Computed values

At the LAK on r2SCAN geometries level, an O atom (bonded to 3 In; 3.74 Å from the defect) at interstitial H (charge -1; as a hydroxyl; nearest metals In at 2.3 Å, Zn at 2.5 Å, In at 2.5 Å, In at 2.7 Å and Zn at 3.0 Å) in a-InGaZnO (In:Ga:Zn = 5:1:3) (remark: such values missed their lab check; a learned potential made the glass; metals trap two of the electrons, and in HSE06 such forms are almost never as stable as charge +1; includes a lasting rearrangement of the glass) shows a ¹⁷O quadrupole coupling constant (C_Q) of 5.07 MHz.
According to PBEsol, tetragonal silica (SiO$_2$) [P4$_1$2$_1$2] (α-cristobalite, uniaxial tension along [100], other stresses relaxed) has a true tensile stress at 1% strain of 0.47 GPa, a true tensile stress at 2.5% strain of 1.18 GPa, a true tensile stress at 5% strain of 2.50 GPa, a true tensile stress at 6.2% strain of 3.15 GPa and a true tensile stress at 7.5% strain of 4.43 GPa.
At the r2SCAN ΔSCF on r2SCAN+rVV10 geometries level, a Cl atom (in a molecule with no bond to the surface; bonded to 3 F) of intact adsorbed ClF3 on Si(100)-(2×1) with one OH and one H coadsorbed on each dimer in a non-alternating arrangement along the row (coverage = 0.85/nm2) (remark: not checked against measurements; the surface is metastable, as it has a lower form; at best metastable, as a reacted form is lower; less sure, as electrons probably drifted into a level that the hole pulls down; a charge-transfer final state, so the main line may lie higher; functionals disagree widely) shows a Cl 2p3/2 core-level shift with respect to Cl bound to 3 F atoms in gaseous ClF$_3$ of -5.62 eV and a final-state contribution to the Cl 2p3/2 core-level shift relative to Cl bonded to 3 F in gas-phase ClF$_3$ of -4.45 eV.
At the HSE06 on r2SCAN geometries level, an K atom dissolved interstitially in amorphous Ga$_2$O$_3$ (q = +1 e, averaged over the simulation cells) (remark: not checked against measurements; a learned potential made the glass; a lower path may be missing) shows a migration energy barrier to a distance of 10 Å, referenced to the lowest site of 3.25 eV.
According to r2SCAN, interstitial Te in zinc-blende CdTe [F-43m] (charge +2) (remark: metastable, as the same atoms form a lower defect) has a net atomic charge from Bader analysis for one Te atom 4.0 Å from the center of the defect of -0.57 e, a net atomic charge from Bader analysis for one Cd atom 4.1 Å from the center of the defect of 0.59 e, an average net Bader charge of 2 cadmium atoms at a distance of 4.2 Å from the defect centre of 0.60 e, an average net Bader charge of 2 tellurium atoms at a distance of 4.5 Å from the defect centre of -0.56 e, a net atomic charge from Bader analysis for one Cd atom 4.5 Å from the center of the defect of 0.61 e and a net atomic charge from Bader analysis for one Te atom 4.7 Å from the center of the defect of -0.57 e.
According to r2SCAN ΔSCF on r2SCAN+rVV10 geometries, a C atom (in C9H9O3Ru; bonded to O and Ru, and to Pt of the surface; C-O 1.17 Å, C-Ru 2.00 Å, C-surface Pt 2.04 Å) of the adsorbed product of the step Ru(dmbd)(CO)3 → C9H9O3Ru* + H* (Ru(dmbd)(CO)3 dissociates at a C-H bond of one of the diene's methyls; dmbd = 2,3-dimethylbutadiene) on O-covered Pt(111) (0.25 ML, fcc sites, 2×2) (coverage = 0.94/nm2) (remark: not checked against measurements; the program warned about the relaxation's electronic state; the product may have lower forms) has a C 1s CLS with the bare-surface work function added, vs. gaseous Ru(dmbd)(CO)$_3$ (C site bonded to O and Ru) of -1.01 eV, an initial-state part of the C 1s shift (relative to C bonded to O and Ru in gaseous Ru(dmbd)(CO)3, after adding the adsorbate-free surface's work function) of 1.62 eV and a final-state (screening) part of the C 1s shift (relative to C bonded to O and Ru in gaseous Ru(dmbd)(CO)3, after adding the adsorbate-free surface's work function) of -2.63 eV.
According to r2SCAN+rVV10, the reaction GaMe3 → GaMe2* + Me* (dissociative adsorption) on bare wurtzite ZnO(10-10) (1.34 nm² cell) has a new Ga-O bond length in the product of 2.03 Å and a new C-Zn bond length in the product of 1.97 Å.
According to rev-vdW-DF2, atomic F coadsorbed with a pre-existing C adlayer (10.7 atoms nm⁻²) on Al-terminated Al$_3$Ti(110) (1.4 nm² surface supercell) (remark: the surface itself rearranges; the layer rearranges into a lower form than its reference; the layer has a lower arrangement that the search missed; may include a further rebuilding of the surface) has an adsorption-induced work function shift Δφ of -0.03 eV and a highest adsorbate normal-mode frequency (harmonic approximation) of 402 cm^-1.
At the harmonic transition-state theory on optB88-vdW//rev-vdW-DF2 level, N$_2$H$_4$* → NH$_2$NH* + H* on Rh(211) at an hfac precoverage of 1.7 nm⁻² (1.78 nm² cell, hfac: hexafluoroacetylacetonate) (remark: the same calculation in rev-vdW-DF2 missed its lab check on clean surfaces' barriers; the layer rearranges into a higher form than its reference, and a lower one may exist; the layer has a lower arrangement that the search missed; the barrier may be too high, as the path starts above the reactants' lowest state; the search may have missed a lower arrangement of the layer) shows a base-10 logarithm of the forward reaction rate constant in s⁻¹ at 200 °C of 0.8, a base-10 logarithm of the forward reaction rate constant in s⁻¹ at 300 °C of 3.0, a base-10 logarithm of the forward reaction rate constant in s⁻¹ at 400 °C of 4.6 and a base-10 logarithm of the per-site reverse rate constant in s⁻¹ at 300 °C and unit coverages of 3.2.
At the DD-r2SCAN level, H in an interstitial position adjacent to Mg substituting for Al in rhombohedral lanthanum aluminate [R$\bar{3}$c] (most favourable atomic arrangement for each defect charge) (remark: rough, as the host's stress is far from linear; the supercell may bias an open shell's anisotropy; not checked against measurements) shows a gradient of formation energy against tensile biaxial strain, (001) plane, charge +1, p-type limit (E$_F$ at VBM) of -304 meV/%, a strain sensitivity of the defect formation energy under [100] uniaxial tensile stress, signed minimum over orientations (q = +1, Fermi level at VBM) of -92 meV/% and a formation energy change per unit tensile strain under [100] uniaxial stress, highest value over orientations, q = +1, E$_F$ at the valence band maximum of -35 meV/%.
At the HSE06 level, an O vacancy near the interface of HfO2/SiO2 on Si(001) (model 2) (located 3.7 Å into the amorphous HfO$_2$ film from interface 3, the second SiO$_2$/HfO$_2$ interface, bonded to 3 Hf atoms) (remark: one site in one model; a metastable level; this method missed its lab check) shows an ε(+1/0) − E$_{VBM}$, Si of 1.12 eV, an E$_c$ − E(+1/0), Si of 0.01 eV, an ε(+1/0) − E$_{VBM}$, a-HfO$_2$ of 4.14 eV, a depth of the (+1/0) defect level below the conduction band edge of amorphous HfO$_2$ of 1.42 eV, an ε(+1/0) − E$_{VBM}$, a-SiO$_2$ of 4.70 eV and a depth of the (+1/0) defect level below the conduction band edge of amorphous SiO$_2$ of 2.77 eV.
At the r2SCAN+rVV10 level, the band of the Ir-F stretch of F bonded to Ir and Mo (2 modes per cell) at the reacting site after the step MoF6 → MoF5* + F* on bare (111)-oriented Ir (1.0 nm² supercell) (remark: such values missed their lab check in r2SCAN+rVV10; the product may have lower forms) shows a harmonic wavenumber of the lowest mode in the band of 412 cm^-1 and a max. harmonic freq. in the band of 427 cm^-1.
According to r2SCAN+rVV10//rev-vdW-DF2, IrCl(CO)$_3$ adsorbed on silicon-terminated IrSi(011) (lattice axes b < a < c) with a precoverage of 7.6 I per nm² (1.57 nm² surface supercell) (remark: a rough estimate, and no saddle) has a molecular penetration barrier of the covering layer, gas-phase reference of 1.60 eV.
At the HSE06 level, interstitial O adjacent to Sn substituting for Ga in β-gallium oxide [C2/m] (charge 0, spin 1/2, on the Ga site with 6 O at a mean 2.00 Å, about C1 symmetry, nucleus: Ga with 5 O at 1.86 to 2.01 Å, 2.01 Å from the atom with the most spin) (remark: this charge is never the stable one) shows a ⁶⁹Ga quadrupolar coupling constant C$_Q$ of 20.0 MHz, an EFG asymmetry parameter η of 0.71, a Voronoi spin population of the atom of -0.010 electrons, a N$_s$↑ − N$_s$↓ in the atom's PAW sphere of -0.005 electrons and a PAW-sphere p spin population of the atom of -0.007 electrons.
According to r2SCAN on HSE06 geometries, Sc on Hf's site next to Si on Hf's site in HfO2 [Pca21] (charge 0, spin 1/2, about C1 symmetry, nucleus: O with 3 Hf at 2.01 to 2.22 Å, 2.77 Å from the atom with the most spin) (remark: a lower, rearranged state exists; the electron may be partly the host's own; in a test radical the isotropic part was over 25% off the all-electron value) has an a$_{iso}$(¹⁷O) of -8.75 MHz and an A$_{dip}$(¹⁷O) (A∥ = A$_{iso}$ + 2A_dip) of -6.94 MHz.
According to PBEsol (partly with r2SCAN force constants) + T-matrix and Boltzmann transport, As in an interstitial position in 4H-silicon carbide [P6$_3$mc] (4H polytype, neutral, 1 unpaired electron(s), 1e20 defects/cm³, 300 K, relaxation-time approximation) (remark: the same calculation in r2SCAN missed its lab check; leaves out scattering by the defect's spin or reorientation; from a small supercell, whose images affect the defect strongly; rough, as a distortion around the defect is nearly unstable) has a frequency below which phonons carry 50% of the heat of 2.2 THz and a phonon mean-free-path threshold below which 50% of heat conduction occurs of 1500 nm.
According to HSE06 on r2SCAN geometries, an O atom (bonded to 1 In and 2 Ga at 1.80 to 2.15 Å) in a-InGaO (In:Ga = 1:2) (sample 6, generated by quenching, no defect introduced) (remark: such values missed their lab check; a learned potential made the glass) has a ¹⁷O quadrupole coupling constant (C_Q) of 5.67 MHz.
According to RPBE on rescaled rev-vdW-DF2 geometries, Sb in place of one Ni atom 4.3 Å below the Al-terminated NiAl(100) surface (remark: the same calculation in rev-vdW-DF2 missed its lab check on pure metals; the clean slab may be magnetic) has a substitution energy of Sb for Ni (Sb referenced to gas-phase SbH$_3$ minus 3/2 H$_2$, Ni to ferromagnetic bulk Ni) of 2.85 eV.
According to HSE06 on r2SCAN+rVV10 geometries, O-deficient, N-doped tetragonal ZrO$_2$ (P42/nmc) with 3.12% N on anion sites and 1.56% compensating vacancies on O sites (lattice-matched to the (111) plane of the polar phase at -2% biaxial strain, in its own lowest-energy orientation, Zr$_{32}$O$_{61}$N$_2$ supercell) (remark: the same calculation in r2SCAN+rVV10 missed its lab check) has a total energy relative to the ferroelectric orthorhombic (Pca2_1) film of -1.8 meV per formula unit.
At the TASK level, an As vacancy near the Al$_2$O$_3$/GaAs(001) interface with As termination (9.4 Å into the GaAs from interface 1, the upper As-terminated (001) face of GaAs against Al2O3, at a site bonded to 4 Ga) (remark: one site in one model; one charge is only metastable; the same calculation in HSE06 missed its lab check) shows an E$_t$ − E$_v$ (+3/+2), GaAs of -0.13 eV, an E$_t$ − E$_v$ (+3/+1), GaAs of -0.37 eV and an E$_t$ − E$_v$ (+2/+1), GaAs of -0.61 eV.
At the r2SCAN+rVV10 level, polar orthorhombic ZrO$_2$ (space group Pca2_1) with 6.25% of the cations replaced by Mg and 12.5% by Ta (0 GPa, Zr$_{26}$Ta$_4$Mg$_2$O$_{64}$ quasirandom supercell, single configuration, single domain, 1-axis on the long axis, 3-axis on the polarization vector as defined from cubic fluorite) (remark: not checked against measurements) shows an e33 of -1.74 C m⁻², an e31 of -2.16 C m⁻², an e32 of -1.95 C m⁻², an e15 of -0.29 C m⁻² and an e24 of 0.72 C m⁻².
According to PBEsol, a 3-atom Nb cluster on hydroxylated α-Al$_2$O$_3$(0001), with 15.3 bridging OH per nm² (best structure from the search, no reaction with the substrate) (remark: the same calculation in r2SCAN+rVV10 missed its lab check; may include a change of the surface itself; rests on an intact structure that is metastable against reacting with the surface; the program warned about an electronic state) has a cohesive energy per atom of the adsorbed cluster, including its bonding to the surface, vs. free atoms (positive = bound) of 4.13 eV.
According to HSE06+D3(BJ), an O vacancy near the interface of amorphous Al2O3 on monolayer WSe2 (3.8 Å into the amorphous Al2O3 from interface 2, at a site bonded to 3 Al) (remark: one site in one model; a metastable level; a nearby site is lower; a lower state of another sort isn't counted; this method missed its lab check) has a vertical 0→+1 CTL above the VBM of 1L WSe$_2$ of -0.21 eV, an ionic relaxation energy in charge state +1 after a vertical transition from charge state 0 of 1.55 eV and a mass-weighted distortion ΔQ (+1/0) of 3.9 amu^½ Å.
At the harmonic transition-state theory on rev-vdW-DF2 level, the decomposition of HI* to H* and I* on the (10$\bar{1}$2) surface of NbSi$_2$, Si-terminated and precovered with 9.8 Si per nm² (1.53 nm² surface supercell) (remark: this method missed its lab check on clean surfaces' barriers; an adsorbed state may be short-lived; no saddle, as the path falls straight to the products) shows a base-10 logarithm of the forward reaction rate constant in s⁻¹ at 200 °C of 13.0, a base-10 logarithm of the forward reaction rate constant in s⁻¹ at 300 °C of 12.8 and a base-10 logarithm of the forward reaction rate constant in s⁻¹ at 400 °C of 12.6.